compound, functional, remark, result
"crystalline Ir3Hf/amorphous Al2O3 interface, interfacial oxygen 2 nm⁻²", r²SCAN with HSE06 band edges, a learned potential made the glass; doubtful, p-SBH 3.502 eV
P4_12_12 TeO2(101)/I4_1/amd TbPO4(110) heterostructure, r²SCAN+rVV10 with HSE06 band edges, 4f levels left out, band offset VBM(TeO2) − VBM(TbPO4) 1.19 eV; band offset CBM(TeO2) − CBM(TbPO4) -2.59 eV
amorphous La0.7Ti0.3O1.41N0.16 in contact with GaN, r²SCAN with hybrid band edges, a learned potential made the glass, band offset VBM(GaN) − VBM(La0.7Ti0.3O1.41N0.16) 0.154 eV
TiPt3 deposited on Si(001), r²SCAN with HSE06 band edges, this method failed its lab check, n-SBH 0.62 eV; p-SBH 0.50 eV